Calculated properties

According to HSE06, a random solid solution of ScNbxTa1−xO4 (x = 0.25) (P2/c) has a band gap from the valence band maximum to the conduction band edge near k = (0.44, 0, 0.47) of 5.51 eV, a band gap from the valence band maximum to the conduction band edge near k = (0.33, 0, 0.37) of 5.57 eV, a band gap from the valence band maximum to the conduction band edge near k = (0.49, 0.5, 0.25) of 5.62 eV, a band gap from the valence band maximum to the conduction band edge near k = (0, 0.5, 0.33) of 5.63 eV, a band gap from the valence band maximum to the conduction band edge near k = (0.07, 0, −0.35) of 5.67 eV and a band gap from the valence band maximum to the conduction band edge near k = (0.37, 0, 0.05) of 5.70 eV.
At the HSE06 level, a random solid solution of HgS1−xTex (x = 0.619) (P3_221) shows a M-point conduction band edge relative to the VBM of 1.48 eV.
According to HSE06, a random solid solution of Cu2Cd0.083Zn0.917GeSe4 (I-42m) has an energy gap to the conduction band edge at the zone-boundary point k = (0.5, 0.5, 0) of 1.05 eV.
At the HSE06 level, a random alloy of MgSi0.375Ge0.625P2 (I-42d) shows a band gap from the valence band maximum to the conduction band edge near k = (0.1, 0, 1) of 2.27 eV.